DFT results

We ran GGA-PBEsol on TaVP2O10 [Cm] and found that its enthalpy of mixing ΔH_mix from the C2/m end members VPO₅ and TaPO₅ is 11.62 meV atom⁻¹.